Computed values

Q: What does r2SCAN meta-GGA give for Al₆F₁₉(11̄0) surface (P1, No. 1) (remark: may be polar)?
A: The surface energy σ is 0.9 J/m^2.

Task: estimate the r2SCAN meta-GGA result for C40 NbSi₂(213̄0) surface.
Answer: surface energy σ 2.2 J/m^2

Q: What does r2SCAN meta-GGA give for LaReBeB₃(110) surface (Cmmm, No. 65)?
A: The surface energy σ is 1.8 J/m^2.

Q: What does r2SCAN meta-GGA give for the (10-11) surface of Y7CdGa16 (P6/mmm)?
A: The surface energy σ is 1.0 J/m^2.

Task: estimate the r2SCAN meta-GGA result for KTiO(OH)₃(022̄1) surface (R3, No. 146).
Answer: surface energy σ 0.3 J/m^2

Q: What does r2SCAN meta-GGA give for Bi₆Al₅IrW₆O₃₆(011̄2) surface (P321, No. 150)?
A: The surface energy σ is 0.7 J/m^2.

Q: What does r2SCAN meta-GGA give for TaNbAuN(010) surface (Cmcm, No. 63)?
A: The surface energy σ is 1.8 J/m^2.

Task: estimate the r2SCAN+rVV10 result for NaMg₂GaTe₄(120) surface (Pmn2₁, No. 31).
Answer: surface energy σ 0.4 J/m^2